Simulation summary

Si at the (112̄2)[11̄00] symmetric tilt grain boundary in hcp Ru, substituting for Ru, 4.23 solute atoms per nm² by PBEsol + Landauer transport (remark: the same calculation in r2SCAN missed its lab check on pure metals' clean boundaries; may not be converged) → change in specific resistance relative to the clean grain boundary 0.34 fΩ m², specific resistance (resistance × area) 0.734 fΩ m², mean probability of electron backscattering at the interface 55.1 %, areal Landauer conductance 0.7504 ×10¹⁵ S/m²
H at the Σ7 (321)[-111] symmetric tilt grain boundary in fcc Cu, interstitial, 1.05 solute atoms per nm² by PBEsol + Landauer transport (remark: the same calculation in r2SCAN missed its lab check on pure metals' clean boundaries; may not be converged) → change in specific resistance relative to the clean grain boundary 0.022 fΩ m², specific resistance (resistance × area) 0.177 fΩ m², mean probability of electron backscattering at the interface 16.8 %, areal Landauer conductance 0.9527 ×10¹⁵ S/m²
oxygen-containing Σ = 13 (510)[001] symmetrical tilt boundary in body-centred cubic Mo, interstitial, 3.95 solute atoms per nm² by r2SCAN + Landauer transport (remark: this method missed its lab check on pure metals' clean boundaries; the solute changed the boundary's structure; may not be converged) → change in specific resistance relative to the clean grain boundary 0.443 fΩ m², specific resistance (resistance × area) 1.03 fΩ m², mean probability of electron backscattering at the interface 56.0 %, areal Landauer conductance 0.5434 ×10¹⁵ S/m²